Computed values

1. low-density non-crystalline InGaZnO₄ (mass density 5.24 g/cm³), Zn atom (bonded to 4 O at 1.94 to 2.14 Å), defect-free quenched configuration #8: LAK on r2SCAN geometries (remark: such values missed their lab check; a learned potential made the glass) quadrupole coupling C_Q of ⁶⁷Zn 29.9 MHz
2. zinc(II) oxide, vanadium incorporated on the zinc sublattice: r2SCAN with HSE06 band edges (remark: less sure for a partly filled d or f shell; the host's gap may be too narrow; this method missed its lab check) transition level above valence band (+2/+1) 1.61 eV, transition level below conduction band (+2/+1) 0.93 eV
3. two-atom system of uncharged S and Kr in free space, most stable electronic state found within the spin-unrestricted approach: scalar-relativistic r2SCAN expectation value of S² (0.2 Å apart) 2.00, expectation value of S² (0.25 Å apart) 2.00, expectation value of S² (0.3 Å apart) 2.00, expectation value of S² (0.35 Å apart) 2.00, expectation value of S² (0.4 Å apart) 2.00, expectation value of S² (0.45 Å apart) 2.00
4. Si(100)-(2×1), with one NH2 and one H on each dimer, and every NH2 on the same side of the row, band of the N-H stretch of weakly hydrogen-bonded NH bonded to two Si (one mode per cell) at the reacting site after the step N-H* + SiMe3(NMe2) → N-SiMe3* + HNMe2, 1.2 nm² cell: r2SCAN+rVV10 (remark: the product may have lower forms; rough for a hydrogen-bonded group) anharmonic wavenumber (Morse estimate) 3188 cm-1